formula	space group	system	functional	remark	result
In3P2As	P3m1	-	GGA-PBEsol	-	calculated highest occupied to lowest unoccupied eigenvalue gap 0.132 eV
Sn9Si7	Cm	Ga_Sn (site 4 of 7), 11.1% Ga	GGA-PBEsol	-	calculated highest occupied to lowest unoccupied eigenvalue gap 0.000 eV
BiSb3Te6	Cm	-	PBEsol+D3	-	calculated highest occupied to lowest unoccupied eigenvalue gap 0.025 eV
InGa3As2Sb2	P3m1	under +1.6% of biaxial strain in the (0001) plane	HSE06 hybrid DFT	-	calculated highest occupied to lowest unoccupied eigenvalue gap 0.000 eV
Cs2SeBr6	Fm-3m	Ca_Cs, 1 in 8	GGA-PBE	-	calculated highest occupied to lowest unoccupied eigenvalue gap 0.000 eV
Zn2HgSeTe2	P3m1	Ga_Zn (next to 3 Se and 1 Te), 1 in 8	PBE0	doubtful: the step to a band edge, which was taken from another method's bands, may not hold here	calculated highest occupied to lowest unoccupied eigenvalue gap 0.000 eV
Pb4SnS5	I4/mmm	-	DFT-LDA	doubtful: the k-points may have missed a band edge, or a crossing of bands	calculated highest occupied to lowest unoccupied eigenvalue gap 0.000 eV
Ga4P2AsSb	R3m	Te substituting for As, 1 in 4	r2SCAN meta-GGA	-	calculated highest occupied to lowest unoccupied eigenvalue gap 0.000 eV
CdHgTe2	R3m	Al substituting for Hg, 1 in 7	PBE+D3	-	calculated highest occupied to lowest unoccupied eigenvalue gap 0.000 eV
Ge2BiSb3Te8	P1	Sn_Sb (next to 3 Sb and 3 Te), 1 in 6	GGA-PBEsol	-	calculated highest occupied to lowest unoccupied eigenvalue gap 0.000 eV
PbAl2SnO6	R3	-	HSE06@PBE	-	calculated highest occupied to lowest unoccupied eigenvalue gap 2.309 eV
GeSi2	P3m1	Ga substituting for Ge (next to 3 Ge and 1 Si), 1 in 12	MS2	-	calculated highest occupied to lowest unoccupied eigenvalue gap 0.000 eV
SnSSe	I41md	neutral Se interstitial, 24-atom cell	r2SCAN+D3(BJ)	-	calculated highest occupied to lowest unoccupied eigenvalue gap 0.000 eV
InAlSb2	R3m	S_Sb (next to 3 Al and 1 In), 1 in 14	DFT-LDA	-	calculated highest occupied to lowest unoccupied eigenvalue gap 0.000 eV
Cu2ZnSnSe4	I-42m	Pb_Cu, 1 in 8	PBE+D3	-	calculated highest occupied to lowest unoccupied eigenvalue gap 0.000 eV
WMo3S5Se3	Pm	neutral Mo vacancy (next to 4 S and 2 Se), 24-atom cell	PBE+D3(BJ)	-	calculated highest occupied to lowest unoccupied eigenvalue gap 0.061 eV
GaAlS3	P-1	neutral S-on-Al antisite, 30-atom cell	HSE06+D3(BJ)	-	calculated highest occupied to lowest unoccupied eigenvalue gap 1.081 eV; total spin magnetic moment of the cell 1 μ_B; maximum spin magnetic moment on a single atom 0.283 μ_B
MgV2O6	C2/m	N_O (3-fold site), 16.7% N	PBEsol0	-	calculated highest occupied to lowest unoccupied eigenvalue gap 3.178 eV; total spin magnetic moment of the cell 1 μ_B; maximum spin magnetic moment on a single atom 0.612 μ_B
InTe	P6_3/mmc	Cd_In, under -1.2% of biaxial strain in the (0001) plane, 1 in 16	PBE+D3(BJ)	doubtful: the moment doesn't fit the electron count, so bands are partly filled on this k-mesh	calculated highest occupied to lowest unoccupied eigenvalue gap 0.000 eV
2H-MoSe2	P63/mmc	Sb substituting for Mo, 1 in 8	HSE06 hybrid DFT	doubtful: the step to a band edge, which was taken from another method's bands, may not hold here	calculated highest occupied to lowest unoccupied eigenvalue gap 0.000 eV
SnGe15	P3m1	Sb_Ge (site 5 of 15), 1 in 45	GGA-PBE	-	calculated highest occupied to lowest unoccupied eigenvalue gap 0.000 eV
CdHgSTe	Pmm2	Au_Cd, under +2% of biaxial strain in the (001) plane ({001} on the underlying tetragonal axes), 25% Au	r2SCAN meta-GGA	-	calculated highest occupied to lowest unoccupied eigenvalue gap 0.000 eV
GaAlNP	P3m1	-	GGA-PBE	-	calculated highest occupied to lowest unoccupied eigenvalue gap 0.000 eV; calculated maximum bandgap in the neighbourhood of the Fermi energy 0.256 eV
Sn6S3SeTe2	P-1	-	HSE06 hybrid DFT	-	calculated highest occupied to lowest unoccupied eigenvalue gap 0.000 eV
CsAg2In2As3	P-4m2	Sn_In, under -0.75% of biaxial strain in the (001) plane, 12.5% Sn	GGA-PBE	-	calculated highest occupied to lowest unoccupied eigenvalue gap 0.000 eV
MoCrS2Se2	P3m1	I_Se (next to 3 Mo), 25% I	PBE+D3(BJ)	-	calculated highest occupied to lowest unoccupied eigenvalue gap 0.000 eV
In3PAs2	Imm2	neutral V_In (next to 3 As and 1 P), 30-atom cell	AM05	-	calculated highest occupied to lowest unoccupied eigenvalue gap 0.000 eV
CdHgZnTe3	P3m1	neutral Cd_Zn, under -2.4% of biaxial strain in the (0001) plane (on the ordered crystal's own axes), 24-atom cell	GGA-PBE	-	calculated highest occupied to lowest unoccupied eigenvalue gap 0.180 eV
CdHg2SeTe2	P3m1	neutral Te-on-Se antisite, 24-atom cell	GGA-PBE	-	calculated highest occupied to lowest unoccupied eigenvalue gap 0.000 eV
TiS2	-	Sb_Ti in a sheet, 1 in 12	GGA-PBE	-	calculated highest occupied to lowest unoccupied eigenvalue gap 0.000 eV; calculated maximum bandgap in the neighbourhood of the Fermi energy 0.288 eV
2H-WSe2	-	neutral V_W, under +0.8% of biaxial strain in the (0001) plane, 24-atom cell	SCAN	-	calculated highest occupied to lowest unoccupied eigenvalue gap 0.000 eV
Ga4TeSeS2	P3m1	Sb_Te, 1 in 4	PBE+rVV10L	doubtful: the moment doesn't fit the electron count, so bands are partly filled on this k-mesh	calculated highest occupied to lowest unoccupied eigenvalue gap 0.000 eV